(C6H10N2)Cl2 (P-1) | r²SCAN+rVV10 | minimum H–N interatomic distance 1.04 Å | minimum C–H interatomic distance 1.08 Å | C–C nearest-neighbor distance 1.39 Å | minimum H–Cl interatomic distance 2.12 Å
Ag₃Cu₂PuO₆ (silver copper plutonium oxide) (C2/m) | r²SCAN | minimum Cu–O interatomic distance 1.97 Å | minimum Ag–O interatomic distance 2.05 Å | minimum Pu–O interatomic distance 2.08 Å
Tl₄Bi₃SbSe₈ (R3̄m) | r²SCAN+rVV10 | minimum Sb–Se interatomic distance 2.91 Å | minimum Bi–Se interatomic distance 2.95 Å | minimum Tl–Se interatomic distance 3.23 Å
Hf2Ru5SiB2 (P4/mbm) | r²SCAN | minimum Ru–B interatomic distance 2.20 Å | minimum Ru–Si interatomic distance 2.55 Å | minimum Hf–B interatomic distance 2.62 Å
Pd₆AuAl intermetallic (P4/mmm) | r²SCAN | minimum Pd–Al interatomic distance 2.69 Å | Pd–Pd nearest-neighbor distance 2.69 Å | minimum Pd–Au interatomic distance 2.80 Å
Mn2CoGe (Imm2) | r²SCAN | minimum Co–Ge interatomic distance 2.56 Å | minimum Mn–Co interatomic distance 2.58 Å | Mn–Mn nearest-neighbor distance 2.58 Å
C₁₆H₁₆Cl₄N₂O₆U (P1̄) | r²SCAN+rVV10 | minimum H–Cl interatomic distance 2.45 Å
HfAgAu₂ intermetallic (Pmmn) | r²SCAN | minimum Ag–Au interatomic distance 2.85 Å | minimum Hf–Au interatomic distance 2.87 Å
Al8Ta6O27F (P1) | r²SCAN | minimum Al–O interatomic distance 1.82 Å | minimum Ta–O interatomic distance 1.90 Å | minimum Al–F interatomic distance 1.96 Å
Ce₄O₄Br₃Cl (Amm2) | r²SCAN+rVV10 | minimum Ce–O interatomic distance 2.35 Å | minimum Ce–Cl interatomic distance 3.15 Å | minimum Ce–Br interatomic distance 3.22 Å
Rb₂UCl₅ (rubidium uranium chloride) (Pnma) | r²SCAN+U | minimum U–Cl interatomic distance 2.80 Å | minimum Rb–Cl interatomic distance 3.28 Å
Rh₆Ir₂Pt intermetallic (C2/m) | r²SCAN | Rh–Rh nearest-neighbor distance 2.66 Å | minimum Rh–Ir interatomic distance 2.68 Å | minimum Rh–Pt interatomic distance 2.71 Å